With optB88-vdW//r2SCAN+rVV10, we obtain for the reaction MoF6 → MoF5* + F* on pristine Ru(0001) (1.01 nm² surface unit cell) (remark: not checked against measurements) a ΔE, separated reactants → adsorbed products, annealed surface of -2.15 eV.
With HSE06, we obtain for Ga-on-Al substitutional defect near the amorphous Al2O3/amorphous InGaZn4O7 heterointerface (5.2 Å deep in the a-Al2O3 layer measured from interface 1, bonded to 4 O) (remark: one site in one model) a M_tot (spin) for charge state 0 of 0.00 μB, a minimum bond length at the Ga atom (Ga–O bond), charge state 0 of 1.84 angstrom and an intrinsic atomic orbital charge, Ga atom, q = 0 of 1.18 e.
Calculations on CH3C(CH2)CCH on the Ru/Si-terminated CsCl-type RuSi(110) surface with optB88-vdW//rev-vdW-DF2 (remark: the same calculation in rev-vdW-DF2 missed its lab check on binding energies) yield a Gibbs adsorption energy within the harmonic approximation at 200 °C and 10 Pa of -0.78 eV, a Gibbs adsorption energy within the harmonic approximation at 300 °C and 10 Pa of -0.47 eV and a Gibbs adsorption energy within the harmonic approximation at 400 °C and 10 Pa of -0.15 eV.
With ωB97M-V/SMD//B3LYP-D4, we obtain for the third transition state in the aqueous cleavage of the Si-O bond of SiF3-OSiH3 (a cluster model of SiO2) by water (3 further explicit waters, in pure water, associative path; at this point: Si-O breaks and H transfer) a Si–O(leaving group) Wiberg bond index of 0.13, an IAO net charge q(Si) of the central atom of 2.08 e and a leaving-oxygen IAO charge of -0.89 e.
With rev-vdW-DF2//r2SCAN+rVV10, we obtain for NH3 adsorbed at the a-Si3N4 surface with 4.3 nm⁻² F and 4.3 nm⁻² NH (associative (non-dissociative) adsorption at 0.86 nm⁻²) (remark: not checked against measurements; one small patch, and a learned potential made the glass; the surface is metastable, as it has a lower form) an adsorption energy (negative if bound) of -0.75 eV.
With r2SCAN+rVV10, we obtain for polar orthorhombic HfO2 (space group 29) with cation-site Be at 6.25% and compensating O vacancies on 3.12% of the O sublattice (relaxed lattice parameters and positions (zero stress), one Hf30Be2O62 SQS, no configurational averaging) a mean static dielectric constant at fixed strain of 21.0, an εa at fixed strain (static, long axis) of 18.3, an εb at fixed strain (static) of 22.1 and a clamped static relative permittivity along the polar axis c of 22.5.
Calculations on a Ga atom (neighbours O at 1.85, 1.85 and 1.89 Å; nearest metal Ga at 2.82 Å; 1.41 Å from the defect) with the most spin in its sphere at an O vacancy holding one H (charge 0; as H on metal; the missing O was bonded to 3 Ga; nearest metals Ga at 1.4 Å, Ga at 1.8 Å, Ga at 2.6 Å, Ga at 3.4 Å and Ga at 3.5 Å) in amorphous Ga2O3 with LAK on r2SCAN geometries (remark: a learned potential made the glass; this form is never the stable one in HSE06) yield a s-projected atomic spin population (PAW sphere) of 0.113 electrons, a l = 1 projected spin population in the atom's PAW augmentation sphere of 0.107 electrons and a local d spin magnetization in the PAW sphere of 0.007 electrons.
With LAK on r2SCAN geometries, we obtain for an O atom (neighbours Ga at 1.81 Å (which has 4 O), In at 2.17 Å (5 O), In at 2.21 Å (6 O); 3.6 Å from the defect) at an O vacancy holding one H (charge 0; as H on metal; the missing O was bonded to 2 In, 1 Ga and 1 Zn; nearest metals In at 1.9 Å, In at 2.1 Å, Zn at 2.2 Å, Ga at 3.3 Å and Ga at 3.4 Å) in amorphous InGaZnO4 (remark: not checked against measurements; a learned potential made the glass; it may ionize in a larger cell; this form is never the stable one in HSE06) a contact hyperfine parameter for O-17 of -63.1 MHz, a ¹⁷O hyperfine principal value (smallest in magnitude) of -52.4 MHz, a ¹⁷O hyperfine principal value (intermediate in magnitude) of -52.8 MHz and a largest-magnitude principal value of the ¹⁷O hyperfine tensor of -83.9 MHz.
With PBEsol on r2SCAN+rVV10 geometries, we obtain for a free-standing HfO2 slab (parent phase: monoclinic P21/c, orientation: (111), cation layers: 4) (zero adsorbate coverage) (remark: not checked against measurements) a surface energy γ (mean of both faces) of 1.41 J/m^2, an energy measured from that of the bulk P21/c monoclinic structure of 532.8 meV per cation and an absolute value of the vacuum-level discontinuity across the film of 0.00 eV.
Calculations on the reaction O-H* + MoF6 → O-MoF5* + HF on methylated a-SiO2 (SiOCH model) with 2.8 Si-CH3 and 1.4 OH per nm² (1.45 nm² surface unit cell) with ωB97M-V//r2SCAN+rVV10 (remark: r2SCAN+rVV10 missed its lab check on barriers; one patch of a glass that a learned potential made; the slab may have a lower form) yield an activation barrier from the adsorbed state of 0.92 eV and a TS energy relative to separated reactants of 0.43 eV.
With optB88-vdW//r2SCAN+rVV10, we obtain for the reaction [C4H10O3P]* + Mo(CO)6 → [C4H10O3P]Mo(CO)5* + CO at a full inhibitor layer of butylphosphonic acid (bound by BuPO3H2 → PC4H10O3* + ½ H2; 5.9 per nm²) on pristine Mo(110) (1.54 nm² surface unit cell) (remark: not checked against measurements; from a constrained structure, not a true saddle) a TS energy relative to separated reactants of 5.65 eV.
With PBEsol ΔSCF on r2SCAN+rVV10 geometries, we obtain for a C atom (bonded to 3 H and Si; one of 6 alike) of intact adsorbed SiMe3(NHSiMe3) on hydroxylated monoclinic ZrO2(-111), with 4.5 bridging OH per nm² (coverage 0.75 per nm²) (remark: not checked against measurements; a bond of the surface opens) a core-level C 1s binding-energy shift (relative to C bonded to 3 H and Si in gaseous SiMe3(NHSiMe3)) of -0.43 eV.
With r2SCAN+rVV10, we obtain for the reaction SiH2(NEt2)2 → SiH(NEt2)2* + H* (SiH2(NEt2)2 = bis(diethylamino)silane) at a full inhibitor layer of (dimethylamino)trimethylsilane (bound by SiMe3(NMe2) → SiC5H14N* + ½ H2; 2.0 per nm²) on pristine W(110) (1.48 nm² surface unit cell) (remark: the inhibitors move aside, over an unknown barrier) a Bader net atomic charge of the reacting W at the saddle point of 0.19 e, a Bader net atomic charge of the reacting Si at the saddle point of 1.87 e and a Bader net atomic charge of the reacting H at the saddle point of -0.39 e.
Calculations on the gas-phase dissociative ionization e⁻ + InMe(iBu) → InMe + iBu⁺ (rearranged) + 2 e⁻ with B2GP-PLYP-D3(BJ)//ωB97X-D3(BJ) (remark: not checked against measurements) yield a thermodynamic threshold energy at 0 K of 7.38 eV.
Calculations on a regular Hf-O bond near the interface of orthorhombic Hf0.5Zr0.5O2(100) on amorphous SiO2 (0.2 Å into the orthorhombic Hf0.5Zr0.5O2 from interface 1, total charge 0, reaction: among the atoms of Hf-O + H2O, a step that breaks Hf-O, O-Si and O-H and forms O-H) with HISS (remark: one path at one site in one model; not checked against measurements) yield a ΔE_rxn of 0.29 eV.
With rev-vdW-DF2, we obtain for the bond-breaking step that turns adsorbed CH2CCCHCHCH into adsorbed CH2CCCHCHC plus hydrogen adatom on Al/Ir-terminated IrAl(110) a C-H bond length in the transition state (breaking bond) of 1.34 angstrom, a ν_imag of the transition state (magnitude, slab frozen) of 39 cm-1, a net Bader charge on the adsorbate in the activated complex of -1.15 e and a zero-point energy correction to the forward activation energy of -0.12 eV.